formula & space group & method & sizes of the largest moments within atomic spheres (O) [μB] \\
\hline
Cs3Te2OF10 & I4/mmm & HSE06 & 0.21 \\